Computed values

r2SCAN predicts that orthorhombic TlBaAlTa₂Si₂O₁₂ [No. 19] has a volume of 14.0 Å³/atom. perturbation theory (r2SCAN) gives Cu2BeGeS4 [I-42m] a high-frequency dielectric constant used as input to AMSET of 7.9. r2SCAN predicts that cubic Ac₄Si₃ [No. 220] has a modulus of elasticity in shear of 26 GPa and a Young's modulus of 66 GPa. r2SCAN gives orthorhombic Sr₂Ru₂O₇ [No. 36] a formation energy per atom of -1.94 eV/atom. r2SCAN gives ZnPtF6 [R-3] an incompressibility of 42 GPa. r2SCAN gives the (111) surface of cubic Ba₂Ge [No. 225] a surface energy per unit area of 0.34 J/m^2. r2SCAN gives MgCo2Ti9I6 [Pmm2] (remark: the magnetic order is undecided) a largest site-resolved magnetic moment of 1.64 μ_B, a saturation magnetization of 0.06 T, an absolute DOS spin polarization at EF of 2 % and an energetic preference for ferromagnetism over the lowest-lying alternative ordering of 0.0 meV per magnetic atom. strained cells' levels (r2SCAN, without spin-orbit coupling) gives CaAg2GeTe4 [I-42m] (temperature: 900, bands: hse06, carriers: holes, doping: 19) a hole deformation potential Ξh of 1.4 eV. r2SCAN+U gives Cu2TiTa3O11 [Cc] a volume of 12.1 Å³/atom. strained cells' stresses (r2SCAN) predicts that rhombohedral NaBiTeSe [No. 160] (temperature: 900, bands: hse06, carriers: holes, doping: 19) has an input longitudinal modulus for the AMSET calculation of 61 GPa. r2SCAN gives rhombohedral AlSiPN₄ [No. 148] a mass density of 3.20 g/cm^3 and a cohesive energy of 5.54 eV/atom. phonons at Γ and the response to a field (r2SCAN) gives NbCoSn half-Heusler (temperature: 300, bands: hse06, carriers: holes, doping: 19) a DC dielectric constant specified in the AMSET settings of 34.2 and an effective polar phonon energy of 39 meV.